{"compound": "bare amorphous InGaZnO4", "system": "F atom (bonded to W; one of 4 alike) of intact adsorbed WF6, coverage 0.86 per nm²", "method": "r2SCAN on r2SCAN+rVV10 geometries", "remark": "one small patch, and a learned potential made the glass; partly dissociated, with a bond stretched by over 18%; a bond of the surface opens; less sure, as electrons probably drifted into a level that the hole pulls down", "QTAIM charge of F in the presence of the core hole, including the hole's charge [e]": 0.07, "number of electrons gained by the adsorbate on core-hole formation from Bader analysis, which overestimates the charge transfer": 0.27}
{"compound": "α-quartz SiO₂", "system": "V_O–F_O pair, charge -1, atom: F with 1 Si at 1.72 Å, part of the defect", "method": "r²SCAN", "net Bader charge on F in the ground state [e]": -0.89}